Task: estimate the ωB97M-V//r²SCAN+rVV10 result for the reaction O-Fe(C5H5)* + H2 → O-FeH* + CpH (co-reactant's ligand exchange; following O-H* + FeCp2 → O-Fe(C5H5)* + CpH; the grafted Fe is bonded to one O and one OH of the surface) on α-cristobalite SiO2(101) with 4.9 single Si-OH groups per nm² (slab model with a 1.63 nm² lateral cell) (remark: r2SCAN+rVV10 missed its lab check on barriers).
Answer: activation energy with respect to the adsorbed reactant 1.41 eV, E_TS relative to separated reactants 1.36 eV, reverse barrier from the adsorbed products 0.86 eV and ΔE‡_overall, largest rise from any state to a subsequent one, desorption step included 1.41 eV

Q: What does r²SCAN+rVV10 give for the reaction SiH2Cl* → SiHCl* + H* (decomposition of an adsorbed fragment; the group's H moves to a surface Ge atom that is bonded to its site, and its Si atom bonds to a surface Ge atom that is bonded to its site) at neighbouring atoms of two dimers in one row (Ge-SiH2Cl and Ge-Cl) on otherwise clean Ge(001)-(2×1) surface (slab model with a 2.56 nm² lateral cell) (remark: this method missed its lab check on barriers; a state with two lone dangling bonds may have a lower, spin-polarized form; the reference surface relaxed to a lower form)?
A: The activation energy is 0.72 eV.